Simulation summary

MgTiPt2 (Fm-3m, No. 225) by GGA-PBEsol → incompressibility 173 GPa